crystal  space group  system  method  remark  result
TaGaF3  No. 221  -  DFT-HSE06  doubtful: a missing or small moment may come from starting with too little spin, or none  electronic DOS in a window of about ±0.4 eV centered on the Fermi energy 0.896 states/eV per atom
PbBi2O6  No. 162  -  DFT-PBEsol  -  electron effective mass m* 0.37 mₑ
TiCuB  P-3m1  +3% biaxial strain in the (0001) plane  DFT-r2SCAN  -  mean atomic volume 12.0 A^3/atom
C6H16CoN10O8  No. 2  (001)-plane biaxial strain: +1.2%  r2SCAN+rVV10  -  largest on-site spin moment 2.680 μ_B
PtNi2Si  No. 119  -  DFT-r2SCAN  -  mean atomic volume 11.9 A^3/atom
Al4Si2SeS  No. 1  -  PET-OMAD-S (machine-learned potential)  -  mean atomic volume 22.5 A^3/atom
CuNCO  Pm  -  rev-vdW-DF2  -  absorption index k at 193 nm 1.494
α′-Ag3In  -  +1.2% [110] uniaxial strain  DFT-PBEsol  -  electronic DOS in a window of about ±0.2 eV centered on the Fermi energy 0.288 states/eV per atom; average Fermi velocity 12.40 10⁵ m/s; strain energy per atom 0.543 meV per atom; uniaxial normal stress (compression negative) 0.702 GPa
IrCu3  C2/m  -  SevenNet-0 (machine-learned potential)  -  bulk modulus B0 175 GPa
MgCd3SeTe3  P3m1  -  SCAN  -  directionally averaged hole effective mass (harmonic mean) 0.283 mₑ; median energy of optical transitions 4.804 eV
Ru3Cu4  R3m  -  PET-OMat-S (machine-learned potential)  without LO-TO splitting  highest optical phonon frequency at Γ 246 cm-1
C2H6Br5SeTa  No. 36  -  PET-OMat-S+D3(BJ) (machine-learned potential)  -  mean atomic volume 19.8 A^3/atom